Calculated properties

At the DFT-r2SCAN level, O_i in trigonal Ta2C (space group P-3m1) (other low-energy O position, 6 Ta + 2 C coordination, distance to nearest ideal Ta site 2.17 Å) shows a vibrational energy ħω of O in the fixed host (lowest of three modes) of 53 meV, a vibrational energy ħω of O in the fixed host (middle of three modes) of 53 meV and a vibrational energy ħω of O in the fixed host (highest of three modes) of 61 meV.